{"compound": "orthorhombic MgAgAu", "space_group": "Cmcm", "method": "r²SCAN", "mean Bader charge (Mg) [e]": 1.60, "mean Bader charge (Ag) [e]": -0.32, "mean Bader charge (Au) [e]": -1.29}
{"compound": "cubic Ba2RhHfO6", "space_group": "Fm-3m", "method": "r²SCAN", "interband ε2 (3 eV)": 0.92, "interband ε2 (5 eV)": 5.5}
{"compound": "B19 VPt", "method": "r²SCAN", "states at Fermi level with spin-orbit coupling [per eV per atom]": 0.47, "cohesive energy with spin-orbit coupling [eV/atom]": 5.56}
{"compound": "tetragonal NbVMo4", "space_group": "P4/mmm", "method": "r²SCAN", "field gradient Vzz (Nb) [×10²¹ V/m²]": 1.29, "field gradient's asymmetry (Nb)": 0.00, "quadrupole coupling size (Nb) [MHz]": 10.0, "highest NQR line (Nb) [MHz]": 1.67, "field gradient Vzz (V) [×10²¹ V/m²]": -0.61, "field gradient's asymmetry (V)": 0.00}
{"compound": "tetragonal SrAgTeF", "space_group": "P4/nmm", "method": "r²SCAN", "bulk modulus [GPa]": 52}
{"compound": "C36H30N4", "space_group": "P-1", "method": "r²SCAN+rVV10", "bulk over shear modulus": 1.88, "longitudinal sound speed [km/s]": 3.72, "transverse sound speed [km/s]": 2.08, "mean sound speed [km/s]": 2.31, "Debye temperature [K]": 325, "minimum lattice thermal conductivity [W/(m K)]": 0.98}
{"compound": "CsYCoBr6", "space_group": "C2", "method": "r²SCAN+U+rVV10", "mean Bader charge (Cs) [e]": 0.88, "mean Bader charge (Y) [e]": 2.10, "mean Bader charge (Co) [e]": 1.16, "mean Bader charge (Br) [e]": -0.69}
{"compound": "tetragonal AuIn5Te8", "space_group": "P-42m", "method": "r²SCAN+rVV10", "electron density of states mass [m_e]": 0.10, "effective density of conduction states at 300 K [per cm³]": 8.5e+17, "distance to the next conduction band [eV]": 0.24, "hole mass [m_e]": 0.71, "hole density of states mass [m_e]": 2.9, "effective density of valence states at 300 K [per cm³]": 1.2e+20}
{"compound": "monoclinic Cs2RbTiCl6", "space_group": "C2/m", "method": "HSE", "calculated least direct gap [eV]": 2.73}
{"compound": "triclinic alumina", "space_group": "P1", "method": "r²SCAN + spin-orbit coupling", "valence spin splitting [meV]": 0.00, "conduction spin splitting [meV]": 0.00}
{"compound": "orthorhombic GdCoC2", "space_group": "Amm2", "method": "r²SCAN", "resistivity times mean free path along worst axis [×10⁻¹⁶ Ω m²]": 37.5, "spin polarisation of current [%]": 55}
{"compound": "ZnGa4Al5", "space_group": "Pmmm", "method": "r²SCAN", "states at the Fermi level [per eV per atom]": 0.37}